Calculated properties

GGA-PBEsol run on RbAgSiF6 (#149) finished: cell length a = 5.750 Å, lattice constant c = 5.402 Å, D_calc = 3.601 g/cm³, mean nearest-neighbour distance = 1.913 Å